Calculated properties

HSE predicts that LuH2Se2Cl (space group P21/m) (remark: doubtful: two programs disagree under PBEsol) has a β of the conventional cell of 104.1 °.